First-principles data

* YAG (YAG), Hf incorporated on the Al sublattice (Hf$_{\mathrm{Al}}$), 16a site, 6-fold coordinated by O, average neighbour distance 1.92 Å, with elemental reservoirs: rev-vdW-DF2 with HSE06 band edges (remark: not checked against measurements) defect formation energy at mid-gap -1.12 eV, defect charge state q (E$_{F}$ at midgap) 1 e
* an extra Cu atom in borosilicate glass with four B to 15 Si, charge -1, Fermi level at mid-gap, mean over cells' lowest sites: DD-PBE0 on r²SCAN geometries (remark: not checked against measurements; the glass is a bond-switching model) solution energy with a gas-phase Cu atom as reference 3.05 eV
* low-density amorphous InGaZnO$_{4}$ (5.24 g/cm³), O atom (bonded to 1 In, 1 Ga and 1 Zn; 3.16 Å from the defect) at interstitial H (charge -1; as H on metal; nearest metals Zn at 1.6 Å, Zn at 1.7 Å, Ga at 2.7 Å, Zn at 3.1 Å and In at 3.1 Å): LAK on r²SCAN geometries (remark: such values missed their lab check; a learned potential made the glass; usually not the lowest form at this charge) C_Q (e²qQ/h) of ¹⁷O 3.32 MHz
* TiSi$_{2}$ (Strukturbericht C54), (011) twin boundary, Mg on Si site, area per solute 1.13 nm², axis convention a < b < c: DFT (r2SCAN) (remark: not checked against measurements; the fracture surfaces are metastable) Rice-Wang embrittlement energy per solute atom, signed negative for embrittlers and positive for cohesion enhancers, solute at its lowest-energy site on either fracture surface -1.49 eV, W$_{sep}$(segregated) − W$_{sep}$(clean), solute at the lowest-energy site on either fracture surface -0.21 J/m2, surface segregation energy from a substitutional site in bulk TiSi$_{2}$, solute at its most stable site on either fracture surface (negative if bound) -1.46 eV
* Sb_i in amorphous Si$_{2}$N$_{2}$O, charge q = +1, E$_{F}$ − E$_{VBM}$ = E$_{g}$/2, mean of the per-cell minimum-energy sites: DD-PBE0 on r²SCAN geometries (remark: not checked against measurements; a learned potential made the glass; the guest binds to a flaw of the glass in some cells) solution energy with a gas-phase Sb atom as reference 0.22 eV
* amorphous HfO$_{2}$ film on amorphous InGaZnO$_{4}$, O atom (bonded to 2 Zn at 1.85 to 1.89 Å and 1 In at 2.01 Å; 2.8 Å from the defect's centre; 0.2 Å into the amorphous InGaZnO4 from the interface) at an O vacancy with added F (charge +1; 2.6 Å into the amorphous InGaZnO4 from the interface) in a stack: PBEsol ΔSCF on HSE06 geometries (remark: atoms' shifts narrowly missed their lab check; one small model of the interface; includes a wider rearrangement of the stack) O 1s XPS peak shift toward higher binding energy from the average position inside the amorphous InGaZnO$_{4}$ before the defect is introduced -0.30 eV, initial-state contribution to the O 1s core-level shift relative to the mean line position inside defect-free amorphous InGaZnO$_{4}$ -0.38 eV, O 1s CLS, screening part (ref. mean line inside defect-free a-InGaZnO$_{4}$) 0.08 eV
* amorphous indium gallium oxide with an atomic In:Ga ratio of 2:1, In atom (bonded to 6 O at 2.10 to 2.38 Å), undefected host, quenched structure no. 2: LAK on r²SCAN geometries (remark: such values missed their lab check, which had only other elements; a learned potential made the glass) ¹¹⁵In NMR quadrupolar coupling parameter C_Q -226 MHz
* reaction Ta((CH3)3CN)(NH2)* → Ta((CH3)3CNH)(NH)* on N-terminated ε-TaN(10-11): harmonic transition-state theory on RPBE//rev-vdW-DF2 log10(k$_{f}$/s⁻¹) at 200 °C -8.6, log10(k$_{f}$/s⁻¹) at 300 °C -4.9, log10(k$_{f}$/s⁻¹) at 400 °C -2.3, log10 of the reverse rate constant in s⁻¹ at 300 °C -3.6
* wurtzite GaN alloyed with Sb at 8.33% of the cation sites, no applied stress, one quasirandom Ga$_{44}$Sb$_{4}$N$_{48}$ supercell, single-domain homogeneous reversal by way of the h-BN-type structure: DFT (r2SCAN) (remark: not checked against measurements) energy of the switched state relative to the initial state, with the dopant sites unchanged 5.6 meV per formula unit, P$_{s}$ along c (ΔP/2) 130.6 μC/cm2
* silicon (111) surface, initially bare with a (2×2) adatom and rest-atom structure, with 10.4 × 10¹⁴ H atoms/cm² adsorbed, removal of one surface atom as SiH4(g), 1.53 nm² supercell: rev-vdW-DF2//r²SCAN+rVV10 (remark: not checked against measurements; a rebuilt layer, which a real surface needn't reach; an upper bound) E$_{rem}$, lowest value among the sites found, any ligands sourced from the surface 2.55 eV
* molybdenum disilicide in I4/mmm, vacancy-mediated migration of Ni, substitutional on the Si site, paired with V_Si: PBEsol on r²SCAN geometries (remark: not checked against measurements; may not be converged with the cell's size) solute–vacancy binding energy (positive = attractive) -0.53 eV
* reaction Rh(acac)(cod)* → Rh(acac)* + cod* on Rh(111), acac: acetylacetonate, cod: 1,5-cyclooctadiene: r²SCAN+rVV10//rev-vdW-DF2 (remark: this method puts whole depositions too far uphill; the slab's lower magnetic state isn't used) reaction energy with each species adsorbed separately 0.81 eV
* HfCp2Me2 adsorbed on Ru(0001), with a quarter layer of O in hcp hollows (2×2), 0.99 intact molecules per nm²: r²SCAN+rVV10 (remark: not checked against measurements; at best metastable, as a reacted form is lower in r2SCAN+rVV10) E$_{slab}$+ads − E$_{slab}$ − E$_{ads}$,free -1.74 eV
* isolated MgO(100) slab of 8 cation planes built from the B1 (Fm-3m) phase, 2×2 supercell, 2 HF adsorbed on each surface per 35 Å² cell: r²SCAN+rVV10 (remark: not checked against measurements; sensitive to the arrangement of H; the k-mesh can miss a band edge) bulk-referenced electron affinity (average of the two surfaces) 0.83 eV
* SiHI⁻ + F dissociation channel of electron attachment to an isolated SiHFI molecule: r²SCAN-D4//ωB97X-D3(BJ) (remark: not checked against measurements) E$_{th}$ (thermochemical, 0 K) 3.61 eV
* aqueous conversion of [Cd(HO2)3(H2O)2]⁻ (distorted trigonal bipyramidal, singlet, ligand bound by 3 O, protonated at O ×3) to [Cd(HO2)2(H2O2)(OH)(H2O)]⁻ (trigonal bipyramidal, singlet, ligand bound by 2 O and 1 OH, protonated at O ×3 and coordinated O), balanced by liquid water; ligand, in any protonation state: peroxide: PBE0-D3(BJ)/SMD//B3LYP-D4 with no outer waters (remark: not checked against measurements) ΔG° at 25 °C -3.6 kJ/mol
* gas-phase dissociative ionization e⁻ + Fe(chd)(CO)2 → Fe(CO)2⁺ + chd + 2 e⁻, chd: 1,3-cyclohexadiene: B2GP-PLYP-D3(BJ)//ωB97X-D3(BJ) (remark: not checked against measurements; a ground state's spin is unsure) E$_{th}$ (thermochemical, 0 K) 9.33 eV
* V-substituted 2H-WSe$_{2}$ (P63/mmc, 3.12% of W replaced, N_V = 5.0×10²⁰ cm⁻³), layered crystal in bulk form, neutral dopant superlattice, r2SCAN+rVV10 cell parameters of the undoped host, SOC excluded: r²SCAN on r²SCAN+rVV10 geometries (remark: the same calculation in HSE06 missed its lab check) optical effective mass along c of the undoped host in the rigid-band approximation at the same hole concentration 1.22 m0, optical mass m*$_{opt}$ normal to c (undoped host, rigid bands, same hole concentration) 0.778 m0
* monoclinic hafnium oxide in P2$_{1}$/c, B incorporated on the Hf sublattice (B$_{\mathrm{Hf}}$), spin-polarized, total moment 1 μB at charge state 0 and 0 μB at charge state -1: hybrid DFT (HSE06) (remark: it has rearranged away from the named sites; from an extrapolated curve; such barriers missed their lab check, and real ones can be far lower) activation barrier for capture of an electron at charge 0, Marcus model 2.34 eV
* Li2La2Si3 in Cmcm, r2SCAN structure, axes a < c < b: LAK a-axis ρ₀λ figure of merit in the constant-mean-free-path approximation 71.5 ×10⁻¹⁶ Ω m², ρλ along the b axis at constant λ 176 ×10⁻¹⁶ Ω m², ρ₀λ product along c (constant mean free path approximation) 66.7 ×10⁻¹⁶ Ω m², resistivity scaling figure of merit ρλ (constant-λ approximation, from orientation-averaged σ) 86.5 ×10⁻¹⁶ Ω m²
* isolated Al⁰–Ca⁰ atom pair, lowest state found, referenced to the free atoms: scalar-relativistic MP2 (remark: not checked against measurements) pair potential V(r) at r = 1.1 Å 54.95 eV, pair potential V(r) at r = 1.2 Å 37.40 eV, pair potential V(r) at r = 1.3 Å 25.45 eV, pair potential V(r) at r = 1.4 Å 18.02 eV, pair potential V(r) at r = 1.5 Å 13.16 eV, pair potential V(r) at r = 1.6 Å 9.899 eV
* the gas-phase dissociation HCOF → HCO + F: PBE0-D3(BJ)//ωB97X-D3(BJ) (remark: not checked against measurements) bond dissociation energy (BDE) at 0 K 5.10 eV
* model 2 of the a-SiO$_{2}$/a-InGaZnO$_{4}$ interface with a nearby oxygen vacancy, interface 1, depth 5.7 Å into a-SiO$_{2}$, 2 silicon neighbors: hybrid DFT (HSE06) (remark: one site in one model; one charge is only metastable; this method missed its lab check) (+2/+1) charge transition level above the a-InGaZnO$_{4}$ VBM 2.92 eV, (+2/+1) charge transition level below the CBM of amorphous InGaZnO$_{4}$ -0.30 eV, (+2/+1) charge transition level above the a-SiO$_{2}$ VBM 4.08 eV, (+2/+1) charge transition level below the CBM of amorphous SiO$_{2}$ 3.39 eV
* amorphous MoO3 with 4.1 OH per nm² (a model of molybdenum's native oxide), HfCl4 adsorbed on a full inhibitor layer of aniline (bound by aniline + OH* → C6H6N* + H2O; 2.7 per nm²), 1.46 nm² cell: optB88-vdW//r²SCAN+rVV10 (remark: not checked against measurements; one patch of a glass that a learned potential made) E$_{ads}$ of the molecule (negative = bound) -1.30 eV